Crystal  Symmetry  Case  Method  Remark  Result  measured
calcium dicarbide-III  -  nitrogen dopant on a carbon site (NC) (5-fold site), site fraction 1/16  hybrid DFT (HSE06)  -  computed maximum gap around the Fermi energy 3.152 eV; computed E_LUMO − E_HOMO 0.000 eV  -
K3AlO3  C2/m  neutral K vacancy (site 2 of 3), 28-atom cell  hybrid DFT (HSE06)  -  computed maximum gap around the Fermi energy 4.025 eV; computed E_LUMO − E_HOMO 0.117 eV; total spin magnetic moment of the cell 1 Bohr magnetons; largest local spin magnetic moment μ_spin 0.252 Bohr magnetons  -
Ag5InF8  I-4  neutral O interstitial, 28-atom cell  DD-RSH-CAM  -  computed maximum gap around the Fermi energy 3.364 eV; computed E_LUMO − E_HOMO 3.364 eV; total spin magnetic moment of the cell 2 Bohr magnetons; largest local spin magnetic moment μ_spin 1.270 Bohr magnetons  -
ThFeH6  R-3m  neutral oxygen interstitial defect (O_{i}), cell size N_atoms = 32  DD-r2SCANH  -  computed maximum gap around the Fermi energy 2.689 eV; computed E_LUMO − E_HOMO 2.689 eV  -
InGa2B2As5  R3m  aluminum dopant on a boron site (AlB) (site 2 of 2), site fraction 1/8  hybrid DFT (HSE06)  -  computed maximum gap around the Fermi energy 0.232 eV; computed E_LUMO − E_HOMO 0.232 eV  -
In2SnO5  Cmcm  germanium dopant on an indium site (GeIn), site fraction 1/8  hybrid DFT (HSE06)  -  computed maximum gap around the Fermi energy 2.524 eV; computed E_LUMO − E_HOMO 0.000 eV  -
bismuth oxyselenide (Bi2O2Se)  I4/mmm  gallium dopant on a bismuth site (GaBi), with 25% gallium  r2SCAN+SOC  -  computed maximum gap around the Fermi energy 0.737 eV; computed E_LUMO − E_HOMO 0.737 eV  -
Ca6Ge2O  P21/c  -  hybrid DFT (HSE06)  -  computed maximum gap around the Fermi energy 0.859 eV; computed E_LUMO − E_HOMO 0.859 eV  -
ditantalum pentoxide (Ta2O5)  Cmmm  palladium dopant on a tantalum site (PdTa), with 25% palladium  DFT-PBEsol  doubtful: the cell isn't fully relaxed  computed maximum gap around the Fermi energy 0.684 eV; computed E_LUMO − E_HOMO 0.000 eV  Ta2O5 (phase not stated): band gap 4.0 eV (n-type)
WMoS3Se  Imm2  -  PBE0  -  computed maximum gap around the Fermi energy 1.579 eV; computed E_LUMO − E_HOMO 1.579 eV  -
sodalite-type Mg4P6N12S  -  -  hybrid DFT (HSE06)  -  computed maximum gap around the Fermi energy 6.366 eV; computed E_LUMO − E_HOMO 6.366 eV  -
BaGe2P2  P42mc  -  BLYP+D3(BJ)  -  computed maximum gap around the Fermi energy 0.622 eV; computed E_LUMO − E_HOMO 0.622 eV  -